Simulation summary

* Au1 Co3 Sn2 (space group No. 164), spins ferromagnetic: DFT (PBEsol) mean atomic volume 14.3 Å3/atom
* Mg2 Mo1 N3 (space group No. 15): SevenNet-l3i5 (machine-learned potential) mean atomic volume 12.0 Å3/atom